Simulation summary

Within DFT-r2SCAN, rhombohedral WSi$_{2}$P$_{4}$ (space group R3m, No. 160) is found to have a mass per unit volume of 4.51 g cm⁻³, an energy relative to competing phases of 8 meV per atom and a crystal binding energy relative to isolated atoms of 4.71 eV per atom.
Within r2SCAN+rVV10, chalcopyrite InCuSe$_{2}$ is found to have a mass per unit volume of 5.77 g cm⁻³, an energy relative to competing phases of -33 meV per atom and a crystal binding energy relative to isolated atoms of 3.58 eV per atom. Measurements on it find a density of 5.74 g/cm³ (chalcopyrite) and a cohesive energy of 3.239 eV per atom (heat of atomization).
triclinic CdAl$_{3}$SnAs$_{5}$ (cadmium aluminum tin arsenide) (space group P1, No. 1) was studied in r2SCAN+rVV10, where its mass per unit volume equals 4.64 g cm⁻³, its energy relative to competing phases equals 10 meV per atom and its crystal binding energy relative to isolated atoms equals 3.56 eV per atom.
Within DFT-PBEsol, Ag15Cd8ZnGe7BSe32 (space group P1) is found to have a mass per unit volume of 5.79 g cm⁻³, an energy relative to competing phases of 35 meV per atom and an electronic density of states at the Fermi level N(E$_{F}$) of 0.01 per eV per atom.